Simulation summary

At the RPBE ΔSCF on r2SCAN+rVV10 geometries level, an N atom (in NH2; bonded to 2 H, and to 3 Ta of the surface) of the adsorbed product of the step NH3 → NH2* + H* (NH3 dissociates at a bond to H) on bare Ta(110) surface (surface coverage 0.81 nm⁻²) (remark: the product may have lower forms) shows a N 1s binding energy (referenced to the Fermi level, calibrated to one measured line) of 398.57 eV.